r2SCAN+rVV10 run on C₁₄H₁₂O₄S₈ (#2) finished: volume = 12 Å3/atom
r2SCAN meta-GGA run on SnSbO₂Br (#63) finished: electron DOS effective mass = 0.36 m_e, effective conduction band density of states (300 K) = 5.5e+18 per cm³, ΔE to next CB = 0.18 eV, hole effective mass = 0.92 m_e, effective hole mass for density of states calculations = 2.8 m_e, valence-band effective DOS at room temperature = 1.2e+20 per cm³
r2SCAN meta-GGA run on Al₃PtHf₃Si₂ (#189) finished: unscreened free-carrier plasma energy ħω_p = 3.27 eV, smallest eigenvalue of the unscreened plasma frequency tensor = 2.61 eV, lowest plasmon energy = 18.27 eV, αs (opaque sample) = 44 %, visible transmittance T_vis at a film thickness of 10 nm = 19 %, hyperbolic bandwidth = 0.00 eV
r2SCAN meta-GGA run on Zn₂Ni₃La (#191) finished: density of states at the Fermi level = 0.47 per eV per atom
r2SCAN meta-GGA run on NbPr₃O₇ (#63) finished: ⟨V_Bader⟩(Pr) = 17.2 Å^3, ⟨V_Bader⟩(Nb) = 8.8 Å^3, ⟨V_Bader⟩(O) = 14.4 Å^3
r2SCAN+SOC run on AuBa₂P (#166) finished: valence-band spin splitting = 0.00 meV, α (VB spin splitting) = 0.00 eV Å, conduction-band spin splitting = 0.00 meV, spin-splitting strength α in the conduction band = 0.00 eV Å
r2SCAN meta-GGA run on MgCeSi₂ (#141) finished: relative change in magnetic moment per unit volumetric strain, (dM/M)/(dV/V) = 0.95, bulk modulus = 70.3 GPa
r2SCAN meta-GGA run on ScCr2S4 (Imma) finished: Sc-3d N(EF) per eV per Sc atom = 0.38, Cr-3d N(EF) per eV per Cr atom = 0.66, S-3p N(EF) per eV per S atom = 0.15
r2SCAN meta-GGA run on Bi₂Ni₂HfMg (#122) finished: elastic tensor component C11 = 183 GPa, elastic tensor component C12 = 59.1 GPa, elastic tensor component C13 = 56.3 GPa, elastic tensor component C33 = 181 GPa, elastic tensor component C44 = 56.1 GPa, elastic tensor component C66 = 52.2 GPa
r2SCAN meta-GGA run on CoFeTi₆ (#139) finished: volume = 15 Å3/atom
r2SCAN+U run on CrCdRbF₆ (#74) finished: electron effective mass = 1.20 m_e
r2SCAN meta-GGA run on La2SeSF2 (P4mm) finished: effective mass of electrons in the (001) plane = 0.38 m_e, effective mass of electrons along the crystallographic c axis = 1.1 m_e
r2SCAN+rVV10 run on C20H20N6O8Zn (P-1) finished: main component Vzz of the EFG tensor at Zn = -3.61 ×10²¹ V/m², asymmetry parameter of the electric field gradient at Zn = 0.87, Zn quadrupolar coupling constant CQ (absolute value) = 10.7 MHz, frequency of the uppermost Zn NQR line = 2.88 MHz
r2SCAN+rVV10 run on Zn₃Tl₂Cl₈ (#12) finished: main component Vzz of the EFG tensor at Tl = -5.70 ×10²¹ V/m², asymmetry parameter of the electric field gradient at Tl = 0.45
r2SCAN meta-GGA run on ZnTi₄C₂ (#63) finished: average Ti Bader charge = 1.41 e, average Zn Bader charge = -1.50 e, average C Bader charge = -2.07 e
r2SCAN meta-GGA run on TaFe4Sn (F-43m) finished: main component Vzz of the EFG tensor at Ta = 0.00 ×10²¹ V/m², main component Vzz of the EFG tensor at Fe = -10.5 ×10²¹ V/m², asymmetry parameter of the electric field gradient at Fe = 0.00, main component Vzz of the EFG tensor at Sn = 0.00 ×10²¹ V/m²
r2SCAN shifted to the HSE06 gap run on HgFrF₄ (#15) finished: refractive index in the long-wavelength limit = 1.78, ion-clamped dielectric constant = 3.16, n(589 nm) = 2.10, long-wavelength birefringence = 0.162, double refraction for 589 nm light = 0.703, direct optical absorption onset E_onset at 1 μm⁻¹ = 2.12 eV
r2SCAN shifted to the HSE06 gap+SOC run on HgPb₂O₂IBr (#8) finished: refractive index in the long-wavelength limit = 2.44, ion-clamped dielectric constant = 5.97, n(589 nm) = 2.62, long-wavelength birefringence = 0.179, double refraction for 589 nm light = 0.237, direct optical absorption onset E_onset at 1 μm⁻¹ = 2.98 eV
r2SCAN meta-GGA run on Cu₄Ti₃ (#139) finished: unscreened free-carrier plasma energy ħω_p = 3.29 eV, smallest eigenvalue of the unscreened plasma frequency tensor = 1.83 eV, lowest plasmon energy = 14.67 eV, αs (opaque sample) = 45 %, visible transmittance T_vis at a film thickness of 10 nm = 19 %, hyperbolic bandwidth = 0.00 eV
r2SCAN meta-GGA run on RuRh₂MgO₆ (#146) finished: n(Rh 4d) per atom summed over filled states = 7.3, DOS-weighted average of E − E_VBM over occupied Rh 4d states = -2.87 eV, n(Ru 4d) per atom summed over filled states = 5.9, DOS-weighted average of E − E_VBM over occupied Ru 4d states = -3.68 eV, n(O 2p) per atom summed over filled states = 5.0, DOS-weighted average of E − E_VBM over occupied O 2p states = -4.91 eV
r2SCAN meta-GGA run on AlNiTa (#74) finished: N(EF) with SOC = 0.63 per eV per atom, cohesive energy per atom with spin-orbit coupling (SOC) = 5.71 eV/atom
r2SCAN meta-GGA run on Mo₂VB₄ (#71) finished: L* (CIELAB colour) = 79, redness (a*) = 2, CIE 1976 b* coordinate = 9, colour coordinate C* (CIELAB) = 9
r2SCAN meta-GGA run on Ir₆MnV (#123) finished: N(EF) with SOC = 0.76 per eV per atom, cohesive energy per atom with spin-orbit coupling (SOC) = 6.17 eV/atom
r2SCAN meta-GGA run on Pd₅Mn₂Sc (#139) (remark: metallic, and in good metals electrons carry most of the heat) finished: Pugh's ductility index (B/G) = 2.33, longitudinal sound velocity vL = 5.01 km s⁻¹, shear wave velocity = 2.62 km s⁻¹, mean sound velocity vm = 2.93 km s⁻¹, Debye characteristic temperature = 351 K, minimum lattice contribution to the thermal conductivity = 0.93 W m⁻¹ K⁻¹
r2SCAN meta-GGA run on Pt₆La₂Ge (#12) finished: hyperbolic bandwidth = 0.00 eV, average interband contribution to Im(ε) in the 800–2500 nm range = 32
r2SCAN+rVV10 run on Ba4Co2Se4I5 (I4/m) finished: main component Vzz of the EFG tensor at Ba = -4.28 ×10²¹ V/m², asymmetry parameter of the electric field gradient at Ba = 0.80, Ba quadrupolar coupling constant CQ (absolute value) = 24.4 MHz, frequency of the uppermost Ba NQR line = 13.5 MHz, main component Vzz of the EFG tensor at Co = 9.96 ×10²¹ V/m², asymmetry parameter of the electric field gradient at Co = 0.00
r2SCAN meta-GGA run on BeEu₃O₅ (#62) finished: unscreened free-carrier plasma energy ħω_p = 0.39 eV, smallest eigenvalue of the unscreened plasma frequency tensor = 0.24 eV, lowest plasmon energy = 13.54 eV, αs (opaque sample) = 88 %, visible transmittance T_vis at a film thickness of 10 nm = 92 %, hyperbolic bandwidth = 0.00 eV
r2SCAN meta-GGA run on Al₄La₃Si₂ (#12) finished: interband contribution to ε2 at 3 eV = 15, interband contribution to ε2 at 5 eV = 8.6
r2SCAN meta-GGA run on Ag₂RhSr₆ (#14) finished: main component Vzz of the EFG tensor at Rh = 1.13 ×10²¹ V/m², asymmetry parameter of the electric field gradient at Rh = 0.65, main component Vzz of the EFG tensor at Ag = 3.14 ×10²¹ V/m², asymmetry parameter of the electric field gradient at Ag = 0.58
r2SCAN meta-GGA run on Sr2Pt4As2P (I-4m2) finished: volume = 20 Å3/atom
r2SCAN+rVV10 run on InLiKCl₃ (#11) finished: hole effective mass along [010] = 4.0 m_e, hole effective mass at 14° from the a axis = 5.1 m_e, mh at 14° to the (001) plane normal = 24 m_e
r2SCAN meta-GGA run on LaPt2P2 (P4/nmm) finished: density of states at the Fermi level = 0.27 per eV per atom